Calculated properties

At the rev-vdW-DF2 level, the reaction MoCl* → Mo* + Cl* on Mo/N-terminated β-Mo2N(001) shows a Mo-Cl distance in the transition state (breaking bond) of 3.15 Å, a magnitude of the transition state's imaginary frequency (rigid slab) of 85 cm-1, a net Bader charge on the adsorbate in the transition state of -0.54 e and a zero-point correction to the forward barrier of -0.01 eV. According to rev-vdW-DF2, dissociation of adsorbed MoCl4 into MoCl3* and Cl* on Si-terminated t-MoSi2(112) (tetragonal) (remark: the barrier may be too low, as DFT didn't follow the whole path; it probably has a faster way to split) has a Mo-Cl distance in the transition state (breaking bond) of 3.06 Å, a magnitude of the transition state's imaginary frequency (rigid slab) of 66 cm-1, a net Bader charge on the adsorbate in the transition state of -1.44 e and a zero-point correction to the forward barrier of -0.01 eV. According to rev-vdW-DF2, MoOCl4(ads) → MoOCl3(ads) + Cl(ads) on the Mo(321) surface (remark: it probably has a faster way to split; further bonds break past the saddle) has a Mo-Cl distance in the transition state (breaking bond) of 2.98 Å, a magnitude of the transition state's imaginary frequency (rigid slab) of 76 cm-1, a net Bader charge on the adsorbate in the transition state of -2.22 e and a zero-point correction to the forward barrier of -0.01 eV. According to rev-vdW-DF2, the surface reaction MoO2Cl2(ads) + SiCl3(ads) → MoO2Cl(ads) + SiCl4(ads) on Si-terminated Mo3Si(110) has a Mo-Cl distance in the transition state (breaking bond) of 2.86 Å, a Cl-Si distance in the transition state (forming bond) of 2.80 Å, a magnitude of the transition state's imaginary frequency (rigid slab) of 60 cm-1, a net Bader charge on the adsorbate in the transition state of -1.53 e and a zero-point correction to the forward barrier of -0.01 eV.